Relaxed structures from a DFT study of interstitial Zn near the interface of amorphous HfO2 on amorphous InGaZn4O7

They can include metastable forms and reference structures, such as a clean host or a free molecule. Learned potentials proposed many of the starting structures, and made any amorphous part.

A periodic cell (Ga22Hf80In22O314Zn89, charge +2), relaxed in HSE06:
527
Lattice="11 11 0 -11 11 0 0 0 26.5684" pbc="T T T"
O -6.601 8.622 0.082
O 4.425 8.624 0.064
O 2.957 6.498 0.605
O -0.036 7.124 0.556
O 2.952 17.48 0.633
O -0.047 18.111 0.554
In 1.465 2.542 0.833
In 1.482 13.516 0.844
O -4.219 8.963 0.877
O 6.829 8.98 0.857
O -1.279 9.497 0.884
O -1.267 20.503 0.897
Zn 0.167 10.788 1.029
Zn 0.163 21.814 1.039
Zn -3.671 7.09 1.081
Zn -3.666 18.107 1.068
O -4.839 5.531 1.318
Zn -8.159 8.395 1.329
Zn 2.834 8.414 1.254
O -4.822 16.551 1.306
O 1.321 4.505 1.45
Zn -5.114 12.804 1.411
Zn 5.882 12.802 1.413
O -9.147 9.981 1.496
O 1.854 9.976 1.545
In -3.017 10.508 1.534
In 8.009 10.547 1.522
O -5.848 10.991 1.484
O 5.147 10.987 1.479
O 1.295 15.479 1.467
Zn 4.395 5.996 1.862
Zn 4.403 17.013 1.932
O -0.137 1.609 2.018
O -0.136 12.579 2.006
Zn -7.688 11.091 2.144
Zn -0.824 7.927 2.179
Zn 3.322 11.079 2.179
Zn -0.795 18.948 2.169
O -3.215 12.421 2.275
O 7.81 12.447 2.281
Zn -5.466 9.194 2.43
Zn 5.578 9.221 2.388
O -8.394 12.897 2.481
O 2.613 12.878 2.498
O -5.623 14.246 2.599
O 5.372 14.208 2.624
O -2.14 15.081 2.594
O -2.121 4.123 2.694
Zn -4.107 4.344 2.697
O 4.305 7.86 2.705
Ga -1.714 13.323 2.717
Zn -4.115 15.377 2.696
Ga -1.704 2.365 2.764
O -2.568 7.233 2.771
O -6.766 7.849 2.78
O -2.536 18.198 2.815
Zn 1.471 5.205 3.191
Zn 1.528 16.178 3.207
O -3.954 9.959 3.546
O 7.065 9.951 3.535
O 3.456 5.5 3.597
O 3.47 16.474 3.644
Zn 0.974 1.883 3.721
O 0.103 6.489 3.707
Zn 0.962 12.876 3.717
In -7.281 14.228 3.74
O 0.136 17.484 3.669
In 3.73 14.193 3.785
O -0.742 9.16 3.946
O -0.743 20.148 3.939
O -7.026 10.581 3.984
O 3.978 10.553 4.03
In -1.874 16.586 3.992
In -1.994 5.692 4.121
Ga 3.748 7.213 4.318
Zn -2.828 8.623 4.342
Zn 8.242 8.608 4.291
Zn -5.23 11.217 4.383
Zn 5.792 11.183 4.411
O -1.039 1.891 4.506
O 1.727 3.589 4.454
O -1.074 12.905 4.471
O 1.72 14.55 4.46
Ga 3.685 18.183 4.455
O -3.948 4.849 4.618
O 2.209 8.309 4.639
O -3.864 15.906 4.634
Zn -0.879 10.953 4.713
O 2.19 19.361 4.655
Ga 0.394 7.939 4.805
Zn 10.143 10.939 4.751
Ga 0.409 18.926 4.798
O -6.008 13.089 5.042
O -9.724 11.348 5.111
O 1.246 11.334 5.094
O 5.012 13.022 5.089
Ga -8.265 10.077 5.176
Ga 2.685 10.059 5.161
Zn -4.634 14.355 5.474
Zn 6.327 14.351 5.524
O -2.853 7.189 5.645
O 4.936 7.412 5.73
O -6.001 7.454 5.675
O -1.079 16.016 5.847
Zn 0.964 4.699 5.918
O -1.031 4.989 5.89
Zn 0.954 15.655 5.944
O -3.122 18.552 5.927
Zn -4.595 6.148 5.986
Zn -1.455 3.077 6.094
Zn -1.487 14.062 6.085
Zn -4.552 17.057 6.116
O -2.06 10.532 6.168
O 8.953 10.483 6.188
O 6.15 10.783 6.374
O -4.98 10.881 6.362
O 2.185 17.005 6.49
O -0.09 7.917 6.574
O -0.058 18.903 6.558
Ga 1.182 1.391 6.669
O 2.171 6.037 6.702
Zn 6.526 8.848 6.655
Ga 1.198 12.34 6.678
Zn -5.659 9.021 6.781
Zn 4.683 12.149 6.797
Zn -6.355 12.296 6.776
O -3.266 13.46 6.756
O 7.769 13.473 6.766
O 3.121 9.594 6.904
O -7.616 9.7 6.871
O 0.365 13.946 6.926
O -5.679 15.492 6.885
O 5.355 15.572 6.909
O 0.428 3.026 6.952
Ga -3.344 11.549 6.965
Ga 7.747 11.594 6.997
Zn 3.634 7.753 7.126
In -1.711 6.585 7.31
In -1.642 17.621 7.346
Zn -0.896 9.587 7.406
O 2.858 12.174 7.437
Zn -0.781 20.585 7.425
O -8.168 12.247 7.459
Zn 3.657 16.27 7.515
Zn 3.632 5.058 7.574
O 0.156 0.311 7.741
Zn 1.791 18.463 7.737
O 0.291 11.158 7.786
Zn 1.188 7.202 8.011
O -3.425 16.541 7.986
O -3.332 5.481 8.103
O -4.692 8.33 8.37
O 6.4 8.357 8.505
Ga 2.524 10.379 8.526
Ga -8.349 10.465 8.466
O -5.764 13.04 8.509
O 5.276 12.98 8.483
In -4.417 14.661 8.454
In 6.551 14.659 8.451
Zn 0.643 3.932 8.743
O -0.178 5.768 8.716
Zn 0.633 14.91 8.717
O -0.343 16.6 8.699
O 3.791 6.861 8.825
O -1.659 8.391 8.778
O -3.343 11.261 8.763
O 7.719 11.279 8.79
O -1.586 19.405 8.794
O 1.432 20.076 8.783
O 2.591 15.113 8.929
O 3.459 17.882 8.921
O 2.604 4.152 9.044
O 1.44 8.88 8.99
Zn 3.328 13.317 9.176
Zn -7.688 13.323 9.252
Ga 0.251 0.949 9.468
Zn -6.399 8.348 9.488
Ga 0.231 11.937 9.476
O -6.823 10.25 9.61
O 4.133 10.238 9.627
Zn -5.279 11.546 9.628
Zn 5.726 11.483 9.619
In -4.294 6.45 9.653
In -4.262 17.495 9.657
O -0.286 2.63 9.816
Zn 4.659 8.392 9.798
In -3.355 9.344 9.828
O -0.311 13.608 9.809
In 7.778 9.366 9.903
O -8.957 11.741 9.863
O 2.014 11.714 9.855
O 5.334 15.881 10.034
O -5.592 15.891 10.099
In -0.139 8.996 10.397
O -0.954 10.922 10.385
O 10.132 10.893 10.406
Zn -2.749 12.345 10.447
O -3.621 14.116 10.413
O 7.36 14.143 10.428
Ga -0.709 16.944 10.449
In -0.011 19.968 10.352
In 3.414 5.529 10.521
Ga -0.743 5.972 10.476
Zn 8.225 12.376 10.468
In 3.289 16.479 10.481
O -2.57 6.136 10.894
O -4.955 7.99 10.877
O -2.55 17.129 10.869
O 6.247 8.044 10.999
O 4.056 13.094 11.018
O 0.589 18.109 11.014
O 0.454 7.167 11.138
O -4.12 10.993 11.108
O 6.906 10.995 11.115
O -6.923 13.092 11.069
Zn -5.4 14.313 11.414
Zn 5.559 14.334 11.376
O -2.101 8.901 11.514
O -1.963 19.873 11.549
Zn -2.565 4.281 11.645
O 3.747 7.314 11.626
In -7.669 10.97 11.553
In 3.307 11.014 11.554
Zn -2.564 15.284 11.635
O -0.543 4.579 11.68
O -0.571 15.575 11.698
Zn -0.24 2.646 11.783
Zn -0.242 13.649 11.781
O -9.405 9.775 11.924
O 1.532 9.883 11.963
Zn 2.032 8.033 12.132
O 2.287 15.599 12.096
O 3.726 17.872 12.117
O 2.42 4.704 12.172
Zn 2.073 18.926 12.183
Zn -1.626 10.658 12.282
Zn 9.466 10.656 12.275
O -1.929 12.622 12.309
O 9.086 12.624 12.307
Zn -8.244 13.69 12.416
Zn 2.747 13.684 12.415
Zn -2.725 18.399 12.549
Zn -2.688 7.403 12.581
Ga -5.838 7.939 12.612
O -6.294 9.723 12.587
O 4.721 9.819 12.626
Ga 5.168 8.018 12.66
O 1.032 1.845 12.959
Zn -4.645 10.783 12.962
Zn 6.396 10.82 12.973
O 1.009 12.866 12.983
Zn 0.559 5.499 13.074
Zn 0.547 16.444 13.083
O -5.857 14.992 13.21
O 5.147 15.018 13.171
O -4.442 7.028 13.433
O 6.526 7.001 13.446
O -7.262 11.919 13.465
O 3.696 12.004 13.451
O -2.805 4.12 13.562
O -2.82 15.105 13.555
Zn 3.487 16.138 13.622
O 1.46 7.153 13.743
Zn -9.938 10.858 13.709
Zn 1.021 10.894 13.721
Zn 3.481 4.964 13.827
O -4.46 12.616 13.802
O 6.553 12.645 13.796
O 1.377 18.117 13.783
O -1.408 6.666 13.876
O -0.808 9.976 13.883
Ga -2.735 13.282 13.885
Ga 8.282 13.295 13.89
O -1.465 17.66 13.89
O -0.78 20.986 13.909
Zn -4.505 5.086 13.986
Zn -4.504 16.074 13.992
Zn -0.226 8.136 14.328
O -3.83 9.592 14.293
O 7.186 9.576 14.273
Zn -0.269 19.117 14.339
O 2.93 3.131 14.433
O 2.955 14.238 14.426
O -0.067 4.282 14.614
O 4.504 8.151 14.63
Zn -6.92 10.244 14.624
Zn 4.053 10.314 14.602
O -0.078 15.271 14.641
O -6.477 8.198 14.725
Hf -6.193 13.2 14.714
Hf 4.807 13.271 14.677
O -8.81 9.714 14.89
O 2.194 9.742 14.906
Hf 1.086 2.67 14.998
Hf 1.139 13.709 14.991
O -1.701 12.519 15.193
O 9.34 12.551 15.194
Hf -1.711 5.267 15.355
Hf 2.58 7.72 15.42
Hf -2.257 10.321 15.395
Hf 8.747 10.318 15.388
Hf -1.724 16.261 15.358
O 3.108 16.768 15.447
Hf 2.569 18.713 15.429
O 3.056 5.749 15.52
Hf -4.485 7.846 15.542
Hf 6.523 7.833 15.531
O -3.719 5.9 15.617
O -10.027 11.831 15.589
O 0.976 11.872 15.603
O -3.731 16.884 15.631
O -6.231 11.665 16.038
O 4.763 11.705 16
O 5.116 14.787 16.038
O 0.649 7.922 16.137
O -2.52 8.342 16.119
O -5.938 14.761 16.057
O -2.53 19.339 16.118
O -2.796 3.766 16.23
O -2.815 14.751 16.225
O 0.641 18.949 16.163
O 7.531 11.48 16.519
O -0.731 9.987 16.617
O -3.462 11.454 16.565
O -0.761 20.991 16.646
O 1.788 3.297 16.806
O 1.822 14.325 16.818
Hf -9.694 10.265 16.874
Hf 1.32 10.288 16.873
O -5.608 6.571 17.017
O 5.392 6.588 17.005
O -5.121 9.096 17.022
O 5.844 9.12 16.959
O -1.171 6.024 17.137
Hf 3.386 15.633 17.117
O -1.181 17.021 17.139
Hf 3.352 4.603 17.19
O -8.098 8.767 17.19
O 2.909 8.764 17.183
Hf -2.268 13.067 17.228
Hf 8.728 13.073 17.234
Hf -4.399 4.723 17.377
Hf -4.411 15.703 17.378
Hf -0.886 8.033 17.467
Hf -0.895 19.026 17.482
Hf 5.845 11.081 17.645
Hf -5.148 11.059 17.687
O -0.761 3.505 18.067
O -9.064 11.693 18.076
O 1.95 11.708 18.08
O -0.76 14.501 18.054
Hf -6.526 7.921 18.19
Hf 4.483 7.93 18.179
O -0.844 1.03 18.291
O -0.847 12.022 18.295
O -3.761 13.853 18.33
O 7.244 13.879 18.33
O 2.977 17.224 18.312
O 2.99 6.228 18.351
Hf 0.895 2.292 18.515
Hf 0.905 13.307 18.511
O -6.112 15.259 18.515
O 4.883 15.264 18.492
O 0.354 9.381 18.635
O -3.313 5.825 18.749
O -3.327 16.801 18.742
O 0.331 20.39 18.651
O -2.232 8.66 18.918
O -2.255 19.664 18.915
O -6.271 9.869 18.977
O 4.754 9.879 18.953
O -3.508 11.276 19.023
O 7.506 11.306 18.977
O 2.33 3.799 19.182
Hf -1.443 5.095 19.19
O -5.912 12.476 19.217
O 5.09 12.487 19.194
O 2.317 14.797 19.213
Hf -1.454 16.083 19.187
O 0.307 6.852 19.337
O 0.304 17.861 19.33
Hf -1.64 10.6 19.569
Hf 9.359 10.602 19.562
O -5.367 7.41 19.829
O 5.635 7.42 19.826
Hf 1.849 5.674 20.09
Hf -6.814 14.211 20.098
Hf 4.182 14.225 20.078
Hf 1.85 16.676 20.071
Hf -3.336 7.665 20.273
Hf 7.662 7.67 20.28
Hf -3.796 12.971 20.321
Hf 7.204 12.985 20.304
O -2.354 3.631 20.382
Hf 1.071 8.758 20.372
O -2.352 14.617 20.374
Hf 1.068 19.761 20.376
O 0.627 1.993 20.518
Hf 4.359 10.967 20.541
O 0.626 12.99 20.514
O 2.749 7.556 20.643
O -8.606 10.302 20.583
O 2.402 10.296 20.564
Hf -6.649 10.957 20.565
O 2.757 18.564 20.615
O -0.055 4.664 20.731
O -0.058 15.667 20.723
O -2.018 12.109 20.849
O 8.979 12.118 20.834
O -2.009 6.392 20.924
O -2.012 17.389 20.915
O -0.123 10.326 21.046
O -0.128 21.333 21.048
O -5.104 14.403 21.106
O 5.892 14.407 21.099
O 3.554 4.959 21.197
O -7.671 12.656 21.184
O 3.33 12.657 21.166
O 3.569 15.991 21.181
O -2.649 9.502 21.285
O 8.348 9.511 21.279
O -4.844 11.506 21.433
O 6.163 11.512 21.41
Hf -0.995 2.728 21.567
Hf -0.99 13.723 21.567
Hf -6.307 7.372 21.662
Hf 4.695 7.383 21.662
Hf -9.425 11.713 21.839
Hf 1.582 11.707 21.823
O -6.277 9.426 21.889
O 4.731 9.437 21.87
O -4.28 7.957 22.141
O -0.045 7.971 22.071
O 6.723 7.965 22.141
O -0.048 18.977 22.066
O 1.401 5.929 22.318
O 1.401 16.938 22.304
Hf -0.771 16.879 22.44
Hf -0.779 5.881 22.451
O 5.733 5.882 22.647
O -5.27 5.878 22.657
Hf -4.383 10.01 22.686
Hf 6.617 10.022 22.676
O -3.152 13.525 22.658
O 7.851 13.525 22.658
Hf -1.109 9.852 22.842
Hf -1.104 20.862 22.846
O -0.167 1.141 22.945
O 1.715 3.229 22.945
O -0.152 12.148 22.939
O -9.396 9.72 23.013
O 1.618 9.718 22.998
O 1.737 14.261 22.966
Hf -4.463 15.064 22.958
Hf 6.538 15.064 22.953
Hf 2.934 4.648 23.132
Hf 2.957 15.683 23.126
O -0.704 3.935 23.197
O -0.698 14.934 23.189
O 3.568 7.318 23.35
O -2.725 5.484 23.419
O -2.724 16.482 23.415
O 3.559 18.28 23.352
Hf 1.533 7.702 23.46
O -2.714 10.872 23.548
O 8.285 10.876 23.548
Hf 1.531 18.703 23.459
O -6.385 14.479 23.624
O 4.62 14.483 23.623
O -2.16 8.261 23.787
O -8.639 11.988 23.78
O 2.366 11.997 23.763
O -2.158 19.265 23.785
Hf -3.883 7.068 24.086
Hf -3.873 18.071 24.077
O -5.277 11.604 24.238
O 5.728 11.603 24.225
Hf 0.528 2.464 24.484
O -0.033 6.715 24.493
O -4.928 8.891 24.473
O 6.072 8.892 24.465
Hf 0.54 13.471 24.48
O -0.034 17.717 24.483
Hf -3.239 12.5 24.623
Hf 7.759 12.511 24.616
O -0.219 9.666 24.738
O 2.464 5.694 24.83
Hf -6.942 12.882 24.848
Hf 4.054 12.89 24.841
O 2.458 16.677 24.848
O -0.229 20.678 24.753
Zn -1.867 4.14 24.886
O -3.821 14.568 24.948
O 7.174 14.574 24.947
Zn -1.862 15.133 24.879
Hf -9.167 10.434 24.993
Hf 1.836 10.44 24.968
O -1.462 2.103 25.102
O -1.457 13.099 25.093
O -5.395 6.126 25.259
O 5.616 6.121 25.251
O 2.146 8.421 25.283
O 2.141 19.413 25.279
Hf -7.088 7.155 25.442
Hf 3.932 7.166 25.412
O 2.39 2.919 25.575
Hf -1.149 8.094 25.64
O 2.393 13.904 25.592
Hf -1.141 19.089 25.631
O -0.014 4.106 25.74
O -7.341 11.026 25.748
O 3.662 11.023 25.731
O -0.013 15.104 25.734
O -2.799 6.979 25.902
O -2.792 17.977 25.899
O 0.821 0.894 26.048
Hf -5.436 10.191 26.019
Hf 5.572 10.204 25.998
O 0.826 11.88 26.042
Zn -5.084 15.397 26.231
Zn 5.905 15.399 26.238
O -3.711 11.382 26.289
O 7.282 11.406 26.291
Hf 1.087 5.655 26.364
O -5.908 13.621 26.378
O 5.094 13.613 26.373
Hf 1.089 16.637 26.386
